r²SCAN predicts that SrAu2Zn [R-3m, #166] has an interband ε2 (0.5 eV) of 34, an interband ε2 (0.75 eV) of 40, an interband ε2 (1 eV) of 23, an interband ε2 (1.25 eV) of 16, an interband ε2 (1.5 eV) of 13 and an interband ε2 (2 eV) of 8.9.